| formula | space group | theory | states at the Fermi level [per eV per atom] |
|---|---|---|---|
| Mg5NiPt6 | Immm | r2SCAN | 0.34 |
| CaTi2Ir3 | P4/mmm | r2SCAN | 0.49 |
| Y<sub>3</sub>In<sub>2</sub>Te<sub>6</sub> | C2/m, no. 12 | r2SCAN+rVV10 | 0.37 |
| B8 beryllium telluride | - | r2SCAN | 0.11 |
| Ba<sub>2</sub>Au<sub>5</sub>Zn<sub>5</sub> | Pmmm, no. 47 | r2SCAN | 0.40 |
| PdAl4Si | I41/amd | r2SCAN | 0.26 |
| Sc<sub>5</sub>Sn<sub>3</sub> | I4/mcm, no. 140 | r2SCAN | 0.52 |
| RbAg<sub>2</sub>MoBr<sub>8</sub> | P-1, no. 2 | r2SCAN+U+rVV10 | 0.44 |
| Zr<sub>5</sub>Pb<sub>3</sub>Se | P6<sub>3</sub>/mcm, no. 193 | r2SCAN | 0.35 |
| La<sub>3</sub>CoIn | C2/m, no. 12 | r2SCAN | 0.75 |
| YSc2Sb | Cmcm | r2SCAN+rVV10 | 0.56 |
| YAuSb | P3m1, no. 156 | r2SCAN+rVV10 | 0.44 |
| Li4Ag4Au | I4/mmm | r2SCAN | 0.20 |
| Co<sub>2</sub>Zn | I4/mmm, no. 139 | r2SCAN | 0.80 |
| Sr2HfIrO6 | Fm-3m | r2SCAN | 0.31 |
| Sc<sub>2</sub>InN | R-3m, no. 166 | r2SCAN | 0.51 |
| MgHfPt2 | Cmcm | r2SCAN | 0.49 |
| InGe<sub>2</sub>SbTe<sub>5</sub> | P3m1, no. 156 | r2SCAN+rVV10 | 0.33 |
| MnAuSe2 | R-3m | r2SCAN | 0.27 |
| Y<sub>2</sub>PdAl<sub>6</sub> | P-3m1, no. 164 | r2SCAN | 0.41 |
| CaPd<sub>3</sub>Ga<sub>2</sub> | P6/mmm, no. 191 | r2SCAN | 0.21 |
| BiPtTeO<sub>6</sub> | P-31c, no. 163 | r2SCAN | 0.20 |
| NiAl5 | I4/mcm | r2SCAN | 0.23 |
| Ti<sub>5</sub>Ta<sub>2</sub>Pd | Fmm2, no. 42 | r2SCAN | 1.09 |
| HfNi<sub>3</sub>Ga<sub>2</sub> | P6<sub>3</sub>/mmc, no. 194 | r2SCAN | 0.64 |
| YRhPt | Imma, no. 74 | r2SCAN | 0.77 |
| BaZn<sub>2</sub>InSn | P4/nmm, no. 129 | r2SCAN | 0.34 |
| ZnGa<sub>7</sub> | Fm-3m, no. 225 | r2SCAN | 0.33 |
| BaPdPtBi2 | P21/m | r2SCAN+rVV10 | 0.48 |
| ScCoPdZn | F-43m, no. 216 | r2SCAN | 0.35 |
| La<sub>4</sub>SbAsTe<sub>2</sub> | P2/m, no. 10 | r2SCAN+rVV10 | 0.44 |
| Sr<sub>2</sub>Rh<sub>2</sub>Cu | Immm, no. 71 | r2SCAN | 0.43 |